DFT results

With r²SCAN, we obtain for RbCa2TaO5 (space group Immm) (remark: doubtful) a hole mass (harmonic mean over directions) of 2.128 m_e. With r²SCAN, we obtain for SrFe2F6 (space group P-31m, trigonal) a density of states within about 0.2 eV of the Fermi level of 0.835 states/eV per atom, a spin polarisation near the Fermi level of -100 % and a largest spin moment on one atom of 3.617 μB. Calculations on In6PSb5 (space group C222) (at 1 GPa) with r²SCAN yield a theoretical band gap of 0.2 eV. Calculations on ordered Cs0.5Rb0.5AuO2 (space group Amm2, orthorhombic) (at p = 1 GPa) with SevenNet-0 (machine-learned potential) yield a volume of 23 Å³ per atom.